Calculated properties

Calculations on tetragonal IrAsO₄ (space group I4₁md) with BLYP+U yield a calculated band gap of 0.00 eV.
With r2SCAN-L, we obtain for WMoPt4 (space group P4/mmm) a density of states within about 0.4 eV of the Fermi level of 0.727 states/eV per atom.
With LDA, we obtain for chalcopyrite CuBS₂ (under uniaxial strain of +1% in the [110] direction) an energy relative to the unstrained cell of 0.780 meV/atom and a uniaxial stress, positive in tension of 1.974 GPa.
Calculations on rhombohedral Pb₂Hg₂SeTe₃ (space group R3̄m) with HSE06 (remark: doubtful: it includes the strain energy of another functional's geometry) yield a formation energy of -0.24 eV per atom.
With AFQMC, we obtain for NaZnAsO4 (space group I-4) a cohesive energy of 4.097 eV/atom.
Calculations on rhombohedral GaGeSb₂ (space group R3̄m) with PET-OMat-S (machine-learned potential) yield a formation energy of 0.10 eV per atom.
With r2SCAN, we obtain for BaAu2InS4 (space group I222) a formation energy of -0.91 eV per atom.
Calculations on trigonal CaMg₅As₄ (space group P3̄m1) with PET-MAD-S 1.6 (machine-learned potential) yield a lowest optical phonon at the zone centre (negative if imaginary) of 61.84 cm⁻¹, a mean lattice thermal conductivity at 300 K of 2.289 W/(m K), a lattice thermal conductivity across the c axis at 300 K of 2.447 W/(m K), a lattice thermal conductivity along the c axis at 300 K of 1.975 W/(m K) and a mean lattice thermal conductivity at 300 K with a single isotope of each element of 2.316 W/(m K).